thermal ALD of Mo on Mo(111) from Mo(CO)6, then NH3, doses: 10 Pa for 2 s then 100 Pa for 10 s, with 5 s purges by a mean-field microkinetic model on r²SCAN+rVV10//rev-vdW-DF2 (worse than guessing on published processes) (remark: this model missed its lab check; the model has no sink for the precursor's carbon, so any that stays limits growth; saturation is unsure, as dense layers rebuild the surface; no growth of Mo, with solid MoN favoured; that may be false, as this functional puts deposition too far uphill; the precursor alone deposits more if its residues can form a compound) -> net Mo atom uptake per ALD cycle at 100 °C 0.088 atoms/nm²
thermal ALD of Mo5Si3 on Si-terminated Mo5Si3(110) using Mo(CO)6 and then Si2H6, doses: 10 Pa for 2 s then 100 Pa for 10 s, with 5 s purges by a mean-field microkinetic model on optB88-vdW//rev-vdW-DF2 (worse than guessing on published processes) (remark: this model missed its lab check; growth from the precursor alone may be false; the model has no sink for the precursor's carbon, so any that stays limits growth; unlimited, CVD-like growth from an endless supply of gas, off the film's composition) -> net Mo atom uptake per ALD cycle at 400 °C 0.99 atoms/nm², net Si atom uptake per ALD cycle at 400 °C 2.0 atoms/nm²
thermal Mo(C6H6)2–SiH4 ALD cycle for MoSi2 on the Mo/Si-terminated (110) face of tetragonal MoSi2, doses: 10 Pa for 2 s then 100 Pa for 10 s, with 5 s purges by a mean-field microkinetic model on RPBE//rev-vdW-DF2 (worse than guessing on published processes) (remark: this model missed its lab check; the model has no sink for the precursor's carbon, so any that stays limits growth; no growth of MoSi2; that may be false, as this functional puts deposition too far uphill) -> net Mo atom uptake per ALD cycle at 400 °C 0.00 atoms/nm², net Si atom uptake per ALD cycle at 400 °C 0.00 atoms/nm²